Computed values

Ga9Pt2Y3 (Immm, No. 71) was studied in r²SCAN, where its E_form equals -0.76 eV per atom.

Within r²SCAN, BiCu3Ni4O12 (Im-3) is found to have an E_form of -0.94 eV per atom.